{"compound": "rhombohedral LiNbO2", "space_group": "R3m", "system": "(11-20)-oriented surface, 5.8 Å film", "method": "GGA-PBEsol", "IP [eV]": 3.08}
{"compound": "hexagonal YCoGa", "space_group": "P-62m", "system": "(10-10)-oriented surface, 6.0 Å film", "method": "HSE06", "remark": "doubtful: it includes the strain energy of another functional's geometry", "surface energy [J/m²]": 1.47}
{"compound": "In3GaPAs3", "space_group": "P3m1", "system": "(11-20) surface, 10.5 Å film", "method": "GGA-PBEsol", "IP [eV]": 5.09}
{"compound": "orthorhombic Au3Sb2", "space_group": "Pbam", "method": "r2SCAN+SOC", "remark": "doubtful", "density of states within about 0.2 eV of the Fermi energy [states/eV per atom]": 0.342}
{"compound": "trigonal TaTi2C2Si", "space_group": "P-3m1", "system": "neutral B in an interstitial position (B_i), 48-atom cell", "method": "HSE06", "density of states within about 0.4 eV of the Fermi energy [states/eV per atom]": 0.241}
{"compound": "monoclinic IrSiTe", "space_group": "P21/c", "system": "(010)-oriented surface, 6.3 Å film", "method": "TASK", "IP [eV]": 4.78}
{"compound": "orthorhombic In2Al2NP3", "space_group": "Pmm2", "system": "P-site C (C_P) (site 1 of 2), 1 in 12", "method": "AM05", "remark": "doubtful", "total spin magnetic moment of the cell [μB]": 0.008, "largest single-site spin moment (m_max) [μB]": 0.001}
{"compound": "monoclinic CrIrNi", "space_group": "P21/m", "system": "(010)-oriented surface, 4.2 Å film", "method": "TM", "density of states within about 0.2 eV of the Fermi energy [states/eV per atom]": 1.169}
{"compound": "TiPdGe", "space_group": "P-6m2", "system": "(11-20) surface, 6.4 Å film", "method": "SevenNet-l3i5 (machine-learned potential)", "surface energy [J/m²]": 1.27}
{"compound": "tetragonal Co2ZnSi", "space_group": "P4/mmm", "method": "SevenNet-l3i5 (machine-learned potential)", "volume per atom [Å3/atom]": 11.5}
{"compound": "monoclinic In6GaAs2PSb4", "space_group": "Cm", "method": "PBE0", "remark": "doubtful: it includes the strain energy of another functional's geometry", "alloy formation enthalpy from the Cm parent compounds In6GaAs3Sb4 and In6GaP3Sb4 [meV per atom]": -1.503}
{"compound": "half-Heusler HfRhAs", "space_group": "F-43m", "system": "(110) surface, 10.6 Å film", "method": "r²SCAN", "avg. NN distance r_NN [Å]": 2.555, "distance between the top and bottom atomic planes of the slab [Å]": 8.677, "shortest interatomic distance [Å]": 2.501}
{"compound": "monoclinic Hf10PtSb5", "space_group": "C2", "system": "neutral Hf vacancy (V_Hf) (15-fold site), 32-atom cell", "method": "HISS", "density of states within about 0.4 eV of the Fermi energy [states/eV per atom]": 0.494}
{"compound": "MnPd7", "space_group": "Fm-3m", "system": "neutral H interstitial, 32-atom cell", "method": "r²SCAN", "remark": "not the ground state", "density of states within about 0.4 eV of the Fermi energy [states/eV per atom]": 0.908, "spin polarization around the Fermi energy [%]": -29.46, "total spin magnetic moment of the cell [μB]": 27, "largest single-site spin moment (m_max) [μB]": 4.369}
{"compound": "tetragonal Y4SiSe3", "space_group": "I4/mmm", "system": "(100)-oriented surface, 5.7 Å film", "method": "r2SCAN+SOC", "remark": "doubtful: it includes the strain energy of another functional's geometry", "surface energy [J/m²]": 0.66}
{"compound": "MgBi4O8", "space_group": "P-1", "system": "neutral Bi vacancy (site 2 of 3), 26-atom cell", "method": "r²SCAN", "average outward displacement of the defect's nearest neighbors [Å]": 0.230, "largest displacement magnitude among host-lattice atoms [Å]": 0.427}
{"compound": "hexagonal CaYPd4Al2", "space_group": "P-6m2", "system": "(11-20)-oriented surface, 6.5 Å film", "method": "mBEEF", "remark": "doubtful: it includes the strain energy of another functional's geometry", "surface energy [J/m²]": 1.24}
{"compound": "tetragonal Ta2NbSi2", "space_group": "P4/mbm", "system": "Nb-site Sc (Sc_Nb), 1 in 6", "method": "GGA-PBEsol", "density of states within about 0.4 eV of the Fermi energy [states/eV per atom]": 0.515}
{"compound": "triclinic AuCuSn3", "space_group": "P-1", "system": "neutral antisite Cu on the Au sublattice (Cu_Au), 30-atom cell, from the pure elements", "method": "HSE06", "remark": "doubtful: it includes the strain energy of another functional's geometry", "energy of formation [eV]": 0.29}
{"compound": "La4CoBi2", "space_group": "I4/mmm", "method": "SevenNet-l3i5 (machine-learned potential)", "E_form [eV atom⁻¹]": -0.69}
{"compound": "ZrPt2S2Se4", "space_group": "Cm", "system": "sheet, 2 layers", "method": "optB88-vdW", "direction-averaged hole mass m_h (harmonic mean) [m₀]": 3.151}
{"compound": "BaAg2Al", "system": "(11-20) slab, about 11 Å thick (on the ordered crystal's own axes)", "method": "HSE06", "vacuum work function [eV]": 3.20}
{"compound": "tetragonal SrGa6", "space_group": "P4/nbm", "system": "(101)-oriented surface, 7.2 Å film", "method": "SevenNet-l3i5 (machine-learned potential)", "remark": "doubtful: the cells may differ in a second way, such as a distortion that only some of them made, so their differences needn't come from the stated change", "surface energy [J/m²]": 0.49}
{"compound": "Ta3Ir2PdGaIn2", "space_group": "Amm2", "method": "PET-OMAD-S (machine-learned potential)", "E_form [eV atom⁻¹]": -0.36}